Calculated properties

Q: What does HSE06 on r²SCAN geometries give for an In atom (with a share of the trapped electrons; neighbours O at 2.17 and 2.26 Å; nearest metal Zn at 3.33 Å; 3.12 Å from the defect) at interstitial H (charge -1; as a hydroxyl; nearest metals Ga at 2.5 Å, Zn at 2.7 Å, In at 2.8 Å, In at 3.1 Å and In at 3.1 Å) in InGaZnO4 (amorphous, low density, 4.75 g/cm³) (remark: such values missed their lab check, which had only other elements; a learned potential made the glass; metals trap two of the electrons, and in HSE06 such forms are almost never as stable as charge +1; includes a lasting rearrangement of the glass; the sign means little, as η is near 1)?
A: The quadrupole coupling constant C_Q of ¹¹⁵In is -332 MHz and the η (EFG) is 0.96.